Computed values

Q: What does SCAN give for W2TeO9 (No. 65) (under +3% shear between [100] and [001])?
A: The hole mass (harmonic mean over directions) is 1.769 m_e.

Task: estimate the revTPSS result for ordered Na0.5Li0.5S (No. 194).
Answer: hole mass (harmonic mean over directions) 0.790 m_e

Task: estimate the PBEsol result for Zn3InScO6 (R3m) (on the lattice of Zn3InAlO6).
Answer: hole mass (harmonic mean over directions) 1.230 m_e

Task: estimate the PBEsol result for ordered Cd0.25Zn0.75S0.5Se0.5 (No. 35) (+2.4% biaxial (100) strain at constant perpendicular cell length).
Answer: hole mass (harmonic mean over directions) 0.255 m_e, energy relative to the unstrained cell 11.10 meV/atom and mean in-plane stress, positive in tension 3.406 GPa